{"compound": "Mn2 Np1 Si2", "space_group": "No. 139", "method": "r2SCAN meta-GGA", "bare intraband plasma frequency ħω_p [eV]": 1.58, "ħω of the lowest plasmon [eV]": 16.30, "solar absorptance at zero transmittance [%]": 48, "luminous transmittance of a 10 nm thick film [%]": 24, "average imaginary part of the interband relative permittivity (800–2500 nm)": 31}
{"compound": "Zr2Ru12P7", "space_group": "P-6", "method": "r2SCAN meta-GGA", "bare intraband plasma frequency ħω_p [eV]": 1.60, "minimum unscreened plasma energy over polarizations [eV]": 0.86, "ħω of the lowest plasmon [eV]": 22.88, "solar absorptance at zero transmittance [%]": 45, "luminous transmittance of a 10 nm thick film [%]": 16, "hyperbolic bandwidth [eV]": 0.00}
{"compound": "Ag3 F8 Np1", "space_group": "No. 139", "method": "r2SCAN+U", "bare intraband plasma frequency ħω_p [eV]": 0.89, "minimum unscreened plasma energy over polarizations [eV]": 0.31, "ħω of the lowest plasmon [eV]": 1.01, "width of the transparent window on the high-energy side of the plasmon [eV]": 5.28, "solar absorptance at zero transmittance [%]": 87, "luminous transmittance of a 10 nm thick film [%]": 97}
{"compound": "Au1 Ge2 Ir1 La1", "space_group": "No. 129", "method": "r2SCAN meta-GGA", "bare intraband plasma frequency ħω_p [eV]": 4.71, "minimum unscreened plasma energy over polarizations [eV]": 3.47, "ħω of the lowest plasmon [eV]": 15.11, "plasmonic quality factor −ε1/ε2 at 633 nm": 0.19, "solar absorptance at zero transmittance [%]": 43, "luminous transmittance of a 10 nm thick film [%]": 37}
{"compound": "Np1 Rh3", "space_group": "No. 221", "method": "r2SCAN meta-GGA", "bare intraband plasma frequency ħω_p [eV]": 4.99, "ħω of the lowest plasmon [eV]": 11.26, "plasmonic quality factor −ε1/ε2 at 633 nm": 0.34, "solar absorptance at zero transmittance [%]": 38, "luminous transmittance of a 10 nm thick film [%]": 23, "average imaginary part of the interband relative permittivity (800–2500 nm)": 43}
{"compound": "Au1 Fe2 Pt1", "space_group": "No. 123", "method": "r2SCAN meta-GGA", "bare intraband plasma frequency ħω_p [eV]": 6.49, "minimum unscreened plasma energy over polarizations [eV]": 5.91, "ħω of the lowest plasmon [eV]": 22.65, "plasmonic quality factor −ε1/ε2 at 633 nm": 0.42, "solar absorptance at zero transmittance [%]": 35, "luminous transmittance of a 10 nm thick film [%]": 24}
{"compound": "Pt1 Ta2 Te6", "space_group": "No. 12", "method": "r2SCAN+rVV10", "bare intraband plasma frequency ħω_p [eV]": 1.95, "minimum unscreened plasma energy over polarizations [eV]": 0.55, "ħω of the lowest plasmon [eV]": 18.22, "solar absorptance at zero transmittance [%]": 59, "luminous transmittance of a 10 nm thick film [%]": 35, "hyperbolic bandwidth [eV]": 0.11}
{"compound": "Be2 Zr1", "space_group": "No. 191", "method": "r2SCAN meta-GGA", "bare intraband plasma frequency ħω_p [eV]": 4.94, "minimum unscreened plasma energy over polarizations [eV]": 4.39, "ħω of the lowest plasmon [eV]": 5.84, "plasmonic quality factor −ε1/ε2 at 633 nm": 0.56, "solar absorptance at zero transmittance [%]": 42, "luminous transmittance of a 10 nm thick film [%]": 43}